Computed values

[DFT-PBEsol] InGa3P4 (Amm2), Mg substituting for In, 1 in 4: substitution energy = 0.25 eV
[DFT-PBEsol] TaIr3Al2 (P4/mmm), In substituting for Al, 1 in 8: substitution energy = 2.48 eV
[DFT-r2SCAN] C15 ScAl2 (Fd-3m), Ge substituting for Al, 1 in 16: substitution energy = 0.01 eV
[PET-OMat-S (machine-learned potential)] Cd4Hg2Se5Te (P3m1), Ga substituting for Hg (site 2 of 2), 1 in 6: substitution energy = -0.55 eV
[DFT-PBEsol] infinite-layer CaCuO2, Ag atom occupying a Ca lattice site, on 1 of 8 sublattice sites: substitution energy = 6.70 eV
[DFT-r2SCAN] Fe4Al3Ge (P4/mmm), Ga substituting for Al (site 2 of 2), 1 in 12 (remark: doubtful: the cell isn't fully relaxed): substitution energy = -0.40 eV
[DFT (LDA)] tetracalcium trialuminate (Ca4Al6O13) (I-43m), Ni atom occupying an Al lattice site, on 1 of 12 sublattice sites (remark: doubtful: it includes the strain energy of another functional's geometry): substitution energy = 7.43 eV
[DFT-HSE06] distrontium cuprate (Sr2CuO3) (Immm), La atom occupying a Sr lattice site, on 1 of 10 sublattice sites: substitution energy = -1.91 eV
[DFT-PBEsol] chalcopyrite silver indium telluride, Lu atom occupying an Ag lattice site, on 1 of 8 sublattice sites: substitution energy = -0.33 eV
[rev-vdW-DF2] Ag3CuIn4Te8 (P-4), Sb atom occupying a Te lattice site (next to 1 Ag, 1 Cu and 2 In), on 1 of 16 sublattice sites (remark: doubtful: it includes the strain energy of another functional's geometry): substitution energy = 0.90 eV
[MACE-MPA-0 (machine-learned potential)] Fe2GeSi (P4/mmm), Al atom occupying a Si lattice site, on 1 of 8 sublattice sites: substitution energy = -0.04 eV
[DFT-HSE06] Zr5Ru6Al (C2/m), Ta substituting for Zr (site 3 of 3), 1 in 10: substitution energy = 0.29 eV
[AM05] Co2FeSi (Fm-3m), Ni substituting for Si, 1 in 8 (remark: doubtful: it includes the strain energy of another functional's geometry): substitution energy = 1.11 eV
[OFR2] HfRhPtAl (I-4m2), Ga atom occupying an Al lattice site, on 1 of 8 sublattice sites: substitution energy = 0.37 eV
[DFT-HSE06] YCuSi (P4/nmm), Pb substituting for Si, 1 in 8: substitution energy = 0.82 eV
[r2SCAN+D3(BJ)-ATM] Bi2Se3O10 (C2/c), P atom occupying a Se lattice site (3-fold site), on 1 of 6 sublattice sites: substitution energy = -3.85 eV